Computed values

## CrB-type YSi (space group Cmcm, no. 63)
r²SCAN results
mass density: 4.47 g/cm3
formation energy with respect to competing phases: -77 meV/atom
cohesive energy: 5.30 eV per atom
total density of states (TDOS) at EF: 0.47 per eV per atom
measured: density 4.5 g/cm³ (Bf)

## Co3Te8 (space group R-3, no. 148)
r²SCAN results
mass density: 7.69 g/cm3
formation energy with respect to competing phases: 39 meV/atom
cohesive energy: 3.04 eV per atom
total density of states (TDOS) at EF: 0.18 per eV per atom

## TiNi3-type ThPd3 (space group P6_3/mmc, no. 194)
r²SCAN results
mass density: 12.36 g/cm3
formation energy with respect to competing phases: -100 meV/atom
cohesive energy: 5.51 eV per atom
total density of states (TDOS) at EF: 0.22 per eV per atom

## LiRuIn2 (space group Fm-3m, no. 225)
r²SCAN results
mass density: 8.30 g/cm3
formation energy with respect to competing phases: 54 meV/atom
cohesive energy: 3.38 eV per atom
total density of states (TDOS) at EF: 0.49 per eV per atom